{"formula": "Gd1 Sc1 Si4", "sg": "#119", "xc": "MACE-MPA-0 (machine-learned potential)", "remark": "without LO-TO splitting", "highest-frequency Γ mode without LO–TO splitting [cm^-1]": 467}
{"formula": "rock-salt BaS", "sg": "#225", "observed": "static permittivity = 11.3", "xc": "PBEsol", "static relative permittivity": 14.4}
{"formula": "Ge6 Si5 Sn1", "sg": "#156", "xc": "GFN1-xTB (tight binding)", "remark": "without LO-TO splitting", "highest-frequency Γ mode without LO–TO splitting [cm^-1]": 348}
{"formula": "As3 I3 P2 Ti2", "sg": "#8", "case": "uniaxial strain ε = +1.5% along [010]", "xc": "PBE+D3(BJ)", "unit cell dimension a [Å]": 6.889, "b [Å]": 11.27, "cell parameter along the c axis [Å]": 6.549, "mass density [g/cm3]": 5.192, "average nearest-neighbor distance [Å]": 2.445, "shortest As–neighbor distance in the first coordination shell [Å]": 2.245}